DFT results

Calculations on Nb3GaN [Cmcm] with DFT (r2SCAN) yield a lattice parameter a of 3.301 Å, a b lattice parameter of 10.56 Å, a lattice constant c of 8.327 Å, a volumetric mass density of 8.293 g/cm3 and a ⟨dNN⟩ of 2.270 Å. With DFT (PBEsol), we obtain for Cs₂O (dicesium oxide) [R3̄m] a formation energy from the elements of -1.08 eV/atom. Measurements on Cs2O (anti-CdCl2 type, R-3m) find a formation enthalpy of -346 kJ/mol. With r2SCAN+D4, we obtain for C₄N₅S₃ [P1̄] ([010] axis strained uniaxially by -1%) a mean density of states in a window of roughly ±0.4 eV centred on EF of 0.183 states/eV per atom, an E_strain of 0.123 meV per atom and a uniaxial stress (tension positive) of -0.257 GPa. Calculations on Ga₂Hf₂Mo [P4/mbm] with PET-OMAD-S (machine-learned potential) (remark: without LO-TO splitting) yield a top zone-centre optical mode of 280 cm-1. With optB88-vdW, we obtain for Ag₇Al [Fmmm] (shear strain of +4.5% between the [010] and [100] directions) a calculated electronic band gap of 0.00 eV. With DFT (r2SCAN), we obtain for KGeP [P63mc] an atomic volume of 25.1 Å³/atom. Calculations on AlAsIn₄P₃Sb [Cc] (ordered P1 structure with 100% unlike-atom pairs) with PET-MAD-S 1.6 (machine-learned potential) yield a formation energy from the elements of -0.36 eV/atom. Calculations on Hg₂SeTe₂Zn [P3m1] with MACE-MPA-0 (machine-learned potential) yield an elastic modulus C44 of 13.22 GPa, a polycrystalline Poisson's ratio ν (Hill average) of 0.333, an aggregate compressional wave velocity VP of 2.933 km s⁻¹, a shear sound speed (polycrystalline) of 1.469 km s⁻¹ and a Debye temperature from elastic wave velocities of 153.7 K. Calculations on Cl₆Li₂Re [P3̄1m] with r2SCAN+rVV10 (remark: not the ground state) yield a Voigt–Reuss–Hill shear modulus of 10.00 GPa, a VRH-averaged elastic modulus E of 25.20 GPa, an elastic modulus C11 of 52.42 GPa, an elastic modulus C12 of 12.89 GPa, an elastic modulus C13 of 4.48 GPa and an elastic modulus C33 of 23.72 GPa. Calculations on MnRuSc₁₀ [P1̄] with DFT (PBEsol) yield a volumetric mass density of 3.973 g/cm3, a ⟨dNN⟩ of 2.749 Å, a lattice parameter a of 5.753 Å, a b lattice parameter of 6.527 Å, a lattice constant c of 7.711 Å and an average Mn-site bond length (8 nearest neighbors) of 2.694 Å. Calculations on Ge₂SSe₅Sn [Cm] with SCAN+rVV10 yield an atomic volume of 23.8 Å³/atom. Calculations on CrI₆LiRb₂ [P3̄m1] ((0001) biaxial strain, ε = -1.5%) with DFT (PBEsol) yield an ε⊥ (normal to the (0001) plane) of 0.392 %. Calculations on Hg₃PbSSe₃ [P3m1] ((0001) biaxial strain, ε = -1.5%) with hybrid DFT (HSE06) yield a lattice parameter a of 4.276 Å, a lattice constant c of 15.34 Å, a volumetric mass density of 7.368 g/cm3, a ⟨dNN⟩ of 2.659 Å, a distance from lead to the closest atom in its first coordination shell of 2.869 Å and a distance from lead to the furthest atom in its first coordination sphere of 3.116 Å. With PBEsol+DMFT, we obtain for Bi₂F₈Fe [C2/m] ((001) biaxial strain, ε = +1%) a max. long-lived d moment (PM state) of 3.920 Bohr magnetons and a maximum instantaneous local moment of a d shell of 3.931 Bohr magnetons. With rVV10, we obtain for As₂C₂F₁₂N₂Te₄ [P2₁/c] an atomic volume of 18.5 Å³/atom. With DFT (r2SCAN), we obtain for HfIn₂Pt₁₂Zr [I4/mmm] a bulk modulus B of 229 GPa.